1. HfPtS4 in P2/m: rVV10 volume 21.1 Å³/atom
2. LaSnRuTiO6 in F-43m: r2SCAN meta-GGA volume 12.2 Å³/atom
3. zirconium(IV) oxide (ZrO2) in P4_2/nmc: AM05 average electron effective mass 0.76 m_0
4. marcasite-type ruthenium diarsenide in Pnnm, under 16 GPa pressure: r2SCAN meta-GGA (remark: without LO-TO splitting) maximum zone-center phonon frequency (no LO-TO splitting) 337 cm⁻¹
5. L12 NbRu3 in Pm-3m: DFT (PBE) volume 14.7 Å³/atom
6. GeBiSbS4 in I-4m2: DFT-LDA E_f -0.30 eV per atom
7. HfTi2ZrO8 in Pmm2: DFT (PBEsol) longest Hf bond length in the first coordination shell 2.141 Å
8. SnSi11 in Cm: PBE0@PBE calculated smallest direct gap 1.546 eV
9. Cd2ZnS3 in C2, biaxially strained by -1% in the (001) plane: DFT (PBE) average electron effective mass 0.14 m_0
10. Heusler Li2NaSb: PET-OMAD-S+D3(BJ) (machine-learned potential) volume 17.8 Å³/atom
11. HfZr2TiO8 in Cmm2: PET-OMat-S (machine-learned potential) volume 12.4 Å³/atom
12. AuAgHg2 in Pmm2, biaxially strained by -1.5% in the (001) plane: vdW-DF-cx DOS at EF 0.324 states/eV per atom
13. ScAl3B2N6 in P3m1: DFT-LDA calculated energy band gap 2.31 eV
14. inverse spinel magnesium gallium oxide in Imma, -1.6% [010] uniaxial strain: GFN1-xTB (tight binding) total energy per atom referenced to zero strain 1.260 meV/atom, stress along the uniaxial loading direction (positive for tension) -2.419 GPa
15. PbSrSn2O6 in P4/mmm: MACE-MPA-0 (machine-learned potential) E_f -1.92 eV per atom
16. stannous sulfide (SnS), isolated sheet, in-plane strain: +3%, biaxial: DFT (PBE) EA 3.26 eV